Computed values

| compound | system | method | remark | distance from Co to its nearest atom [Å] |
|---|---|---|---|---|
| an extra Co atom in hydrogenated amorphous silicon carbonitride (SiCN:H) with 21% H | charge +3, mean over cells' lowest sites | r²SCAN | this method missed its lab check; the glass is a bond-switching model; the guest binds to a flaw of the glass in some cells | 1.86 |